DFT results

ωB97X-D3(BJ) predicts that gaseous ScH(iPr)2 (name: hydridodiisopropylscandium) has a Sc-H distance (center to ligand) of 1.865 Å, a Sc-C distance (center to ligand) of 2.131 Å, a C-Sc-C angle of 122 degrees and a C-Sc-H angle of 119 degrees.